Computed values

Within DFT (r2SCAN), an O atom (bonded to 2 In and 2 Zn; to 2 In and 1 Zn without the defect; 3.68 Å from the defect) at interstitial H (charge -1; as a hydroxyl; nearest metals Ga at 2.3 Å, Zn at 2.4 Å, Zn at 2.7 Å, Ga at 2.8 Å and In at 2.9 Å) in underdense amorphous InGaZnO$_4$ of density 5.53 g/cm³ (remark: such values missed their lab check; a learned potential made the glass; metals trap two of the electrons, and in HSE06 such forms are almost never as stable as charge +1) is found to have a C_Q (e²qQ/h) of ¹⁷O of 1.80 MHz and an electric-field-gradient (EFG) asymmetry η of 0.83. Within HSE06 on r2SCAN geometries, an O atom (bonded to 3 In; 3.43 Å from the defect) at an O vacancy holding one H (charge +1; as H on metal; the missing O was bonded to 3 In; nearest metals In at 1.9 Å, In at 2.2 Å, In at 2.8 Å, In at 3.3 Å and In at 3.6 Å) in amorphous In-Ga-Zn oxide (In:Ga:Zn = 10:1:1) (remark: such values missed their lab check; a learned potential made the glass) is found to have a C_Q (e²qQ/h) of ¹⁷O of 4.30 MHz.